DFT results

| compound | symmetry | case | theory | result |
|---|---|---|---|---|
| PtZn3(100) | Pmmn | film 8.7 angstroms in thickness | HSE | DOS within ~0.2 eV of E_F 0.276 states/eV per atom |
| VMoMnFeAl | R3m | - | LDA | DOS within ~0.2 eV of E_F 0.584 states/eV per atom |
| VNbCSn(11-20) | P-6m2 | film 4.7 angstroms in thickness | GGA-PBEsol | DOS within ~0.2 eV of E_F 0.621 states/eV per atom |
| Ti2WB2 | - | (100)-oriented slab, ≈9-Å-thick layer, indices in the ordered crystal's lattice basis | HSE | DOS within ~0.2 eV of E_F 0.361 states/eV per atom |
| Nb8Fe(010) | Fmmm | film 9.7 angstroms in thickness | HSEsol | DOS within ~0.2 eV of E_F 0.738 states/eV per atom |
| W3Al8 | - | (100)-oriented slab, ~13 Å slab cut parallel to {320} of the tetragonal parent structure, with Co occupying the outermost Al sites | HSE | DOS within ~0.2 eV of E_F 0.152 states/eV per atom; electron spin polarization in an energy window around E_F -4.33 %; largest local spin magnetic moment μ_spin 1.819 Bohr magnetons |
| WRh3(10-11) | P63/mmc | film 15.9 angstroms in thickness | GAM | DOS within ~0.2 eV of E_F 0.984 states/eV per atom |
| MgCuAs | P3m1 | - | HSE | DOS within ~0.2 eV of E_F 0.076 states/eV per atom |
| AgCrTe2(10-10) | R-3m | film 3.4 angstroms in thickness | MS1 | DOS within ~0.2 eV of E_F 0.523 states/eV per atom; electron spin polarization in an energy window around E_F 69.97 %; largest local spin magnetic moment μ_spin 3.637 Bohr magnetons |
| Cs2TaF2Br4 | C2/m | - | r²SCAN | DOS within ~0.2 eV of E_F 0.523 states/eV per atom |
| Ni3GeSe4 | I-42m | - | HSE | DOS within ~0.2 eV of E_F 0.522 states/eV per atom |
| LaGa3 | C2/m | - | r²SCAN+SOC | DOS within ~0.2 eV of E_F 0.209 states/eV per atom |
| NiAgCu2(11-20) | R-3m | film 3.9 angstroms in thickness | LDA | DOS within ~0.2 eV of E_F 0.719 states/eV per atom; electron spin polarization in an energy window around E_F -44.32 %; largest local spin magnetic moment μ_spin 0.579 Bohr magnetons |
| tin sesquiselenide (Sn2Se3) | R-3m | - | LDA (VWN) | DOS within ~0.2 eV of E_F 0.420 states/eV per atom |
| LiRuO3(11-20) | R-3c | film 10.1 angstroms in thickness | HSE | DOS within ~0.2 eV of E_F 0.114 states/eV per atom |
| dizirconium silicide (Zr2Si) | I4/mmm | (100) facet, film 3.9 angstroms in thickness | LDA | DOS within ~0.2 eV of E_F 1.420 states/eV per atom |